Simulation summary

SnAu3In (No. 59) by MS1 (remark: doubtful: it includes the strain energy of another functional's geometry) => heat of formation -0.20 eV per atom
MgPtIn (I4mm) by rev-vdW-DF2 (remark: doubtful: it includes the strain energy of another functional's geometry) => heat of formation -0.52 eV per atom
Nb2Ti5 (No. 15) by DFT (r2SCAN) => heat of formation 0.06 eV per atom
Al2BaO4 (No. 40) by SevenNet-l3i5 (machine-learned potential) => heat of formation -3.07 eV per atom; vs observed: Al2BaO4 (P63): formation enthalpy = -2326 kJ/mol
VTiO4 (No. 20) by DFT-PBEsol => heat of formation -2.74 eV per atom
AuScBaTe3 (No. 63) by DFT-PBEsol => heat of formation -1.13 eV per atom
Cd2RbCsOSe2 (No. 2) by DFT (r2SCAN) => heat of formation -1.19 eV per atom
Ti3W3Al2 (R32) by r2SCAN+SOC (remark: doubtful: it includes the strain energy of another functional's geometry) => heat of formation -0.16 eV per atom
AlCu5Ni6 (No. 71) by vdW-DF2 (remark: doubtful: it includes the strain energy of another functional's geometry) => heat of formation -0.02 eV per atom
ZnRh4Hf2Sc (No. 166) by hybrid DFT (HSE06) (remark: doubtful: it includes the strain energy of another functional's geometry) => heat of formation -1.09 eV per atom
Ga2CuPt4La (No. 166) by r2SCAN+D3(BJ) => heat of formation -0.77 eV per atom
Zn2RuSc2 (No. 139) by DFT-PBEsol => heat of formation -0.42 eV per atom